Within HSE06, CHf2N3Nb2 in Cmmm (remark: doubtful: it includes the strain energy of another functional's geometry) is found to have an enthalpy of formation of -1.29 eV per atom.

Cd2GeSc in P4/mmm was studied in PBEsol, where its enthalpy of formation equals -0.38 eV per atom.

K2Li4BiSb in Pmm2 was studied in r²SCAN, where its enthalpy of formation equals -0.65 eV per atom.

CGaZr2 in R-3m was studied in HSE06 (remark: doubtful: it includes the strain energy of another functional's geometry), where its enthalpy of formation equals -0.86 eV per atom.

Within HSE06, Nb3TaTi2 in P3m1 (remark: doubtful: it includes the strain energy of another functional's geometry) is found to have an enthalpy of formation of 0.04 eV per atom.

CaOPSc in Pmma was studied in MACE-MPA-0+D3(BJ) (machine-learned potential), where its enthalpy of formation equals -2.25 eV per atom.

CuHfSn in P4/nmm was studied in r²SCAN, where its enthalpy of formation equals -0.23 eV per atom.

SrNiCu2 in R3m was studied in N12, where its enthalpy of formation equals 0.03 eV per atom.